Computed values

At the r2SCAN level, an O vacancy near the interface of Al2O3 on In-terminated InP(001) (3.3 Å into the amorphous Al2O3 from interface 2, the lower cation-terminated (001) face of InP against Al2O3, at a site bonded to 3 Al, Fermi level at the VBM of InP, against O2 molecules) (remark: one site in one model; not checked against measurements) shows an E^f (q = +1) of 6.00 eV and an E^f (q = 0) of 6.75 eV. At the optB88-vdW//rev-vdW-DF2 level, Al(iPr-amd) adsorbed on Al/Cu-terminated θ-CuAl2(101) (iPr-amd: N,N'-diisopropylacetamidinate) (remark: the same calculation in rev-vdW-DF2 missed its lab check) shows an E_f (vs. Al(s), CH4(g), NH3(g), H2(g)) of 4.74 eV. At the rev-vdW-DF2 level, COOH on F-precovered Rh(111) (9.9 F/nm²) (1.01 nm² surface supercell) (remark: this method missed its lab check on clean surfaces) shows a formation energy (gas-phase references: H2O, CH4, H2) of 1.12 eV and an E_ads − E_ads(clean surface), positive if weaker of -0.04 eV. At the r2SCAN+rVV10 level, Mo on Al's site near the interface of amorphous Al2O3 on monolayer MoS2 (2.3 Å into the amorphous Al2O3 from interface 1, at a site bonded to 4 O, Fermi level at the VBM of monolayer MoS2, against bcc Mo and fcc Al) (remark: one site in one model; includes a wider rearrangement of the stack; not converged with the cell's size; not checked against measurements) shows an E^f (q = +3) of 2.31 eV and an E^f (q = +2) of 2.70 eV.